DFT results

## PtTe2 on GaN(10-10)
r2SCAN with HSE06 band edges results
remark: this method failed its lab check
barrier height ΦBn: 1.41 eV
barrier height ΦBp: 1.74 eV

## Gd3Si5/InGaP2 (001) interface
r2SCAN results
interfacial energy: -0.33 J/m²

## film of Pd20Te7 (01-12) (R-3) on NaInS2 (10-14) (R-3m)
r2SCAN+rVV10 with HSE06 band edges results
remark: this method failed a lab check: a barrier's change between two metals on one substrate
barrier height ΦBn: 0.99 eV
barrier height ΦBp: 1.81 eV

## LaTe (100) (Fm-3m)/HfS2 (0001) (P-3m1) stack
r2SCAN+rVV10 results
shortest interatomic distance across the interface: 2.82 Å
interface dipole (ID): -2.38 eV

## Ti5Si3/Si (111) interface, with segregated In
r2SCAN results
interfacial energy: 1.08 J/m²

## Nb3Si (100) (P42/n)/WO3 (001) (P4/nmm) stack
r2SCAN+rVV10 results
remark: this method failed a lab check: work of separation
work of separation: 2.56 J/m²

## ScPtSb (110) (F-43m) deposited on ScNiSb (110) (F-43m)
r2SCAN+rVV10 with HSE06 band edges results
ΔEv (ScPtSb relative to ScNiSb): 0.41 eV
ΔEc (ScPtSb relative to ScNiSb): 0.83 eV

## R-3c LaAlO3(11-20), distorted by relaxation, on Fm-3m CoSi2(110)
r2SCAN+rVV10 results
remark: this method missed its lab check
static relative permittivity of the film normal to the interface: 25.8

## CuBr (100) (F-43m) deposited on BeTe (100) (F-43m), fit 2
r2SCAN+rVV10 results
remark: not checked against measurements
ΔEv (CuBr relative to BeTe): 0.53 eV
ΔEc (CuBr relative to BeTe): -0.64 eV

## LaOF (001) (P4/nmm)/TiAl (110) (P4/mmm) stack
r2SCAN+rVV10 results
remark: this method missed its lab check
static relative permittivity of the film normal to the interface: 10.7

## bilayer with In2Se3-oct on top of HfS3
HSE06 with r2SCAN's spin-orbit shift results
computed band gap Eg of HfS3: 1.937 eV
computed band gap Eg of In2Se3-oct: 1.504 eV

## Y/AlGaN2 (10-10) interface
r2SCAN results
interfacial energy: -1.88 J/m²

## P-3m1 Rb2PtC2(11-20) on C2/m ZnV2O6(10-1)
r2SCAN+rVV10 with HSE06 band edges results
ΔEv (Rb2PtC2 relative to ZnV2O6): 2.89 eV
ΔEc (Rb2PtC2 relative to ZnV2O6): 0.79 eV

## AlN (10-10) (P63mc)/NiSi (011) (Pnma) stack
r2SCAN+rVV10 results
remark: this method missed its lab check
static relative permittivity of the film normal to the interface: 7.87

## C49-TiSi2/AlGaN2 (10-10) interface
r2SCAN with HSE06 band edges results
remark: this method failed its lab check
barrier height ΦBn: 1.29 eV
barrier height ΦBp: 2.89 eV

## crystalline Hf3Al/a-ZrO2 gate stack, with 4.5 interfacial O atoms per nm²
r2SCAN with HSE06 band edges results
remark: a learned potential made the glass; doubtful
barrier height ΦBp: 4.339 eV